First-principles data

Compound, System, Functional, Remark, "Core-level Ge 3d5/2 binding energy (from the vacuum level of the adsorbate-free surface, calibrated to one measured line) [eV]", Core-level Ge 3d5/2 binding-energy shift (relative to the substrate's own line) [eV], Initial-state part of the Ge 3d5/2 shift (relative to the substrate's own line) [eV], Final-state (screening) part of the Ge 3d5/2 shift (relative to the substrate's own line) [eV]
clean Ge(100)-p(2×2) with buckled dimers, "surface Ge atom (bonded to 3 Ge, and to Cl of the adsorbate; 0.5 Å below the adsorbate-free surface's top heavy atom) beside reacted HCl (split into Cl (on Ge) and H (on Ge)), 0.78 nm⁻² coverage", r2SCAN ΔSCF on r2SCAN+rVV10 geometries, a 3p hole stands in for the 3d one; other products may be lower, 34.24, 0.44, 0.25, 0.19
"H/Si₀.₅Ge₀.₅(100)-(2×1) with two H per dimer, one on each atom", "surface Ge atom (bonded to H and 2 Ge, and to Al of the adsorbate; 0.2 Å above the adsorbate-free surface's top heavy atom) beside reacted AlEt3 (split into C4H10Al (on Ge) and C2H5 (on Si)), 0.82 nm⁻² coverage", r2SCAN ΔSCF on r2SCAN+rVV10 geometries, "its lab check passed, but had no case like this; one random arrangement of the alloy; a 3p hole stands in for the 3d one; other products may be lower", 33.51, -0.13, -0.34, 0.21